First-principles data

compound	system	method	remark	lowest single-hop migration barrier [eV]	E_sol at the TS of the minimum-barrier hop (vs. bulk Bi) [eV]
an extra Bi atom in amorphous Ti42Si8N50	relaxed from the largest voids, mean over sites	RPBE on r²SCAN geometries	the same calculation in r2SCAN missed its lab check; a learned potential made the glass; other atoms move most in some hops; single hops understate the barrier to diffusion	2.98	4.28